DFT results

Within r2SCAN, LiRa₂AtO₆ in Fm-3m, cubic is found to have a ⟨q_Bader⟩(Li) of 0.93 e, a ⟨q_Bader⟩(Ra) of 1.65 e, a ⟨q_Bader⟩(At) of 3.24 e and a ⟨q_Bader⟩(O) of -1.24 e.